| compound | space group | case | functional | remark | result |
|---|---|---|---|---|---|
| (0 1 0)-oriented TiZrN surface | C2/m | 6.3 Å film | r2SCAN | - | average nearest-neighbor distance 2.034 Å; distance between the top and bottom atomic planes of the slab 4.700 Å; minimum interatomic distance 1.924 Å |
| (1 0 0)-oriented HgBeS2 surface | Pna2_1 | 6.4 Å film | HSE06 | - | average nearest-neighbor distance 2.138 Å; distance between the top and bottom atomic planes of the slab 4.855 Å; minimum interatomic distance 1.995 Å |
| (0 0 1)-oriented Ta3GeSi5 surface | C2 | 6.6 Å film | r2SCAN | - | average nearest-neighbor distance 2.591 Å; distance between the top and bottom atomic planes of the slab 4.671 Å; minimum interatomic distance 2.552 Å |
| (1 0 0)-oriented Au4Lu surface | I4/m | 9.9 Å film | r2SCAN | - | average nearest-neighbor distance 2.860 Å; distance between the top and bottom atomic planes of the slab 8.926 Å; minimum interatomic distance 2.802 Å |
| (1 0 0)-oriented Hg2Cd2MgTe5 surface | Imm2 | 9.2 Å film | HSE06 | - | average nearest-neighbor distance 2.776 Å; distance between the top and bottom atomic planes of the slab 7.467 Å; minimum interatomic distance 2.747 Å |
| MgTe | - | (010) film, about 14 Å thick, with S for the outermost Te | PBEsol | - | average nearest-neighbor distance 2.617 Å; thickness between the outermost atoms 10.64 Å; nearest-neighbour distance from a substitution site to the rest of the slab 2.419 Å |
| (0 1 0)-oriented AgSbTe2 surface | C2/m | 4.3 Å film | r2SCAN | - | average nearest-neighbor distance 2.722 Å; distance between the top and bottom atomic planes of the slab 2.202 Å; minimum interatomic distance 2.702 Å |
| (1 0 0)-oriented WZr2Ge2 surface | P4/mbm | 13.6 Å film | r2SCAN | - | average nearest-neighbor distance 2.657 Å; distance between the top and bottom atomic planes of the slab 12.52 Å; minimum interatomic distance 2.546 Å |
| (11-20)-oriented NiPtO2 surface | R-3m | 4.3 Å film | PBEsol | not the ground state | average nearest-neighbor distance 1.885 Å; distance between the top and bottom atomic planes of the slab 2.827 Å; minimum interatomic distance 1.862 Å |
| In4PAs3 | Cm | (010) surface, 10.7 Å film | r2SCAN | - | average nearest-neighbor distance 2.586 Å; distance between the top and bottom atomic planes of the slab 9.149 Å; minimum interatomic distance 2.516 Å |
| Mg3Hf2TiN6 | C2/m | (100) surface, 6.6 Å film | HSE06 | - | average nearest-neighbor distance 2.104 Å; distance between the top and bottom atomic planes of the slab 4.413 Å; minimum interatomic distance 2.057 Å |
| Fe2Co3Pt5 | P4/mmm | (110) surface, 3.8 Å film | PBEsol | - | average nearest-neighbor distance 2.478 Å; distance between the top and bottom atomic planes of the slab 1.866 Å; minimum interatomic distance 2.345 Å |
| LaY4Au5 | - | (110) film, about 10 Å thick, with Ni for the outermost Au | PBEsol | - | average nearest-neighbor distance 2.778 Å; thickness between the outermost atoms 7.809 Å; nearest-neighbour distance from a substitution site to the rest of the slab 2.674 Å |
| ZnBaP | - | (010) film, about 12 Å thick (on the ordered crystal's own axes), with Cu for the outermost Zn | PBEsol | - | average nearest-neighbor distance 2.509 Å; thickness between the outermost atoms 10.94 Å; nearest-neighbour distance from a substitution site to the rest of the slab 2.162 Å |
| MgPtPdAl | F-43m | (110) surface, 8.7 Å film | r2SCAN | - | average nearest-neighbor distance 2.602 Å; distance between the top and bottom atomic planes of the slab 7.037 Å; minimum interatomic distance 2.550 Å |
| (0 1 0)-oriented Pt3Fe2 surface | Fdd2 | 12.9 Å film | PBEsol | doubtful: the cells may differ in a second way, such as a distortion that only some of them made, so their differences needn't come from the stated change | average nearest-neighbor distance 2.555 Å; distance between the top and bottom atomic planes of the slab 11.73 Å; minimum interatomic distance 2.508 Å |